Crystal & Space group & Method & Remark & Result & observed \\
\hline
F-43m BAs(100) on Fm-3m CsH(100), fit 2 & - & r²SCAN+rVV10 & - & work of separation W$_{sep}$ 0.704 J/m²; shortest distance across the interface 1.53 Å; interface dipole Δ 2.06 eV & - \\
tetragonal MoO$_{2}$ (001)/Na$_{3}$OCl (100) & - & r²SCAN+rVV10 & - & shortest distance across the interface 1.86 Å; interface dipole Δ 2.53 eV & - \\
NbPt on an amorphous HfO$_{2}$ substrate & - & r²SCAN with HSE06 band edges & a learned potential made the glass; doubtful & hole Schottky barrier 3.82 eV & - \\
Tl/ZnS (001) Schottky contact & - & r²SCAN with HSE06 band edges & this method failed a lab check: a barrier's change between two contacts on one III–V crystal; this method failed a lab check: a barrier's change between two nitrides or other such compounds on Si or Ge & electron Schottky barrier 1.95 eV; hole Schottky barrier 1.41 eV & - \\
CuInSe$_{2}$ (101)/WSe$_{2}$ (0001) & - & r²SCAN+rVV10 with HSE06 band edges & - & valence band offset E$_{v}$(CuInSe$_{2}$) − E$_{v}$(WSe$_{2}$) -0.494 eV; conduction band offset E$_{c}$(CuInSe$_{2}$) − E$_{c}$(WSe$_{2}$) -1.17 eV & - \\
BaSnO$_{3}$/LaScO$_{3}$, pseudomorphic on BaSnO$_{3}$(001) & - & a dielectric-dependent hybrid + SOC & - & valence band offset E$_{v}$(BaSnO$_{3}$) − E$_{v}$(LaScO$_{3}$) -0.493 eV; computed band gap of BaSnO$_{3}$ 3.03 eV; computed band gap of LaScO$_{3}$ 6.04 eV & - \\
Tl (0001) in contact with Na$_{2}$O (111) & - & r²SCAN+rVV10 & this method failed a lab check: a work of adhesion's change between two substrates & work of separation W$_{sep}$ 0.430 J/m²; adhesion energy W$_{ad}$ (capped at twice the metal's surface energy) 0.427 J/m²; Young's contact angle 95.1 ° & - \\
α-ThSi2-type lanthanum disilicide & I4$_{1}$/amd & r²SCAN & - & formation energy from the elements -0.70 eV per atom & formation enthalpy -0.642 eV/atom (298 K) \\
Ti$_{5}$Si$_{3}$ (10-10) on a MgWO$_{4}$ (110) substrate & - & r²SCAN+rVV10 with HSE06 band edges & this method failed a lab check: a barrier's change between two metals on one substrate & electron Schottky barrier 0.294 eV; hole Schottky barrier 4.52 eV & - \\
Fd-3m NdPt2(110) on Fm-3m CeO2(110) & - & r²SCAN+rVV10 with HSE06 band edges & this method failed a lab check: a barrier's change between two metals on one substrate; 4f levels left out & electron Schottky barrier 0.717 eV; hole Schottky barrier 2.76 eV & - \\
Mo (110) in contact with TiO2-terminated BaTiO$_{3}$ (001) & - & r²SCAN+rVV10 & this method failed a lab check: a work of adhesion's change between two substrates & work of separation W$_{sep}$ 2.36 J/m²; adhesion energy W$_{ad}$ (capped at twice the metal's surface energy) 2.36 J/m²; Young's contact angle 108 ° & - \\
SiGe (110)/KErTe$_{2}$ (10-14) & - & r²SCAN+rVV10 & - & work of separation W$_{sep}$ 0.681 J/m²; shortest distance across the interface 2.64 Å; interface dipole Δ 1.16 eV & - \\
Mg (0001) on a Lu$_{2}$Si$_{2}$O$_{7}$ (110) substrate, lattice match 2 & - & r²SCAN+rVV10 with HSE06 band edges & this method failed a lab check: a barrier's change between two metals on one substrate & electron Schottky barrier 1.51 eV; hole Schottky barrier 5.22 eV & - \\
Nb3Te4 & P63/m & r²SCAN & - & theoretical density 7.07 g/cm³; signed distance to the hull of all other phases (positive above) -41 meV atom⁻¹; cohesive energy 4.61 eV per atom; density of states at the Fermi level 0.48 per eV per atom & - \\
Bi$_{2}$Se$_{3}$ (0001)/LiI (100), lattice match 2 & - & r²SCAN+rVV10 with HSE06 band edges & - & valence band offset E$_{v}$(Bi$_{2}$Se$_{3}$) − E$_{v}$(LiI) 0.429 eV; conduction band offset E$_{c}$(Bi$_{2}$Se$_{3}$) − E$_{c}$(LiI) -4.31 eV & - \\
BaAg$_{2}$ (112) on a Sr$_{3}$BiN (110) substrate, lattice match 2 & - & r²SCAN+rVV10 with HSE06 band edges & this method failed a lab check: a barrier's change between two metals on one substrate & electron Schottky barrier 0.273 eV & - \\
Ti$_{2}$C (110)/cubic BN (110) & - & r²SCAN+rVV10 & - & shortest distance across the interface 1.87 Å; interface dipole Δ -1.30 eV & - \\
Cmcm YSi(001) on Pm-3m SrZrO3(100), fit 2 & - & r²SCAN+rVV10 & this method failed a lab check: work of separation & work of separation W$_{sep}$ 1.38 J/m² & - \\
Si (111)/ZrSiO$_{4}$ (100) & - & r²SCAN+rVV10 & - & shortest distance across the interface 1.79 Å & - \\
Au(001) on Li3PO4(110) (lithiophosphate structure) & - & r²SCAN+rVV10 with HSE06 band edges & - & electron Schottky barrier 5.05 eV & - \\
Zr (10-10)/CaO (100) & - & r²SCAN+rVV10 & this method failed a lab check: work of separation & work of separation W$_{sep}$ 1.53 J/m² & - \\
P (010)/SnO$_{2}$ (110), lattice match 2 & - & r²SCAN+rVV10 & - & work of separation W$_{sep}$ 0.452 J/m²; shortest distance across the interface 2.60 Å; interface dipole Δ -1.21 eV & - \\
Pnma Ca3AsN(100) on F-43m GaP(110) & - & r²SCAN+rVV10 with HSE06 band edges & - & valence band offset E$_{v}$(Ca$_{3}$AsN) − E$_{v}$(GaP) 0.726 eV; conduction band offset E$_{c}$(Ca$_{3}$AsN) − E$_{c}$(GaP) 0.144 eV & - \\
Sr (10-10)/Sr$_{3}$SiO (010) & - & r²SCAN+rVV10 & this method failed a lab check: work of separation & work of separation W$_{sep}$ 1.00 J/m² & - \\